DFT results

At the harmonic transition-state theory on RPBE//rev-vdW-DF2 level, the dissociation of adsorbed (CH$_{3}$)$_{3}$CNH$_{2}$ into adsorbed CH$_{3}$C(CH$_{2}$)(CH$_{3}$)NH$_{2}$ and H on CH$_{2}$CHCH$_{2}$-precovered Rh(111) (3.0 CH$_{2}$CHCH$_{2}$ per nm²) (1.01 nm² cell) (remark: the layer rearranges into a higher form than its reference, and a lower one may exist; may be too fast, as any rise to the separated fragments isn't counted; the reactant is unbound in this method, so this means little) shows a log10 of the forward rate constant in s⁻¹ (200 °C) of -0.8, a log10 of the forward rate constant in s⁻¹ (300 °C) of 1.5 and a log10 of the forward rate constant in s⁻¹ (400 °C) of 3.2.
At the harmonic transition-state theory on optB88-vdW//rev-vdW-DF2 level, the reaction Ir(C2H4)2(Cp)* → Ir(C2H4)2* + (Cp)* on Ir(211) (remark: the same calculation in rev-vdW-DF2 missed its lab check on barriers; an adsorbate's ring lies on the surface, and has nearly left its metal; the saddle has no imaginary mode on a rigid slab; it probably has a faster way to split) shows a log10 of the forward rate constant in s⁻¹ (200 °C) of 12.2, a log10 of the forward rate constant in s⁻¹ (300 °C) of 12.2 and a log10 of the forward rate constant in s⁻¹ (400 °C) of 12.3.
At the harmonic transition-state theory on optB88-vdW//rev-vdW-DF2 level, (CH3)2NNH2* dissociation to N(CH3)2* + NH2* on Mo(110) with 2.3 acac/nm² preadsorbed (1.75 nm² cell, acac: acetylacetonate) (remark: the same calculation in rev-vdW-DF2 missed its lab check on clean surfaces' barriers; the layer has a lower arrangement that the search missed; may be too fast, as any rise to the separated fragments isn't counted) shows a log10 of the forward rate constant in s⁻¹ (200 °C) of 9.8, a log10 of the forward rate constant in s⁻¹ (300 °C) of 10.5 and a log10 of the forward rate constant in s⁻¹ (400 °C) of 10.9.
According to harmonic transition-state theory on RPBE//rev-vdW-DF2, HI* + F* → HF* + I* on Ru(0001) (11.8 F/nm² precoverage) (1.02 nm² cell) (remark: the barrier may be far too high, as the top wasn't joined to the reactant; a lower path, on which other bonds change too, may exist; no saddle, as the path falls straight to the products) has a log10 of the forward rate constant in s⁻¹ (200 °C, per site at unit coverages) of 5.9, a log10 of the forward rate constant in s⁻¹ (300 °C, per site at unit coverages) of 7.0 and a log10 of the forward rate constant in s⁻¹ (400 °C, per site at unit coverages) of 7.8.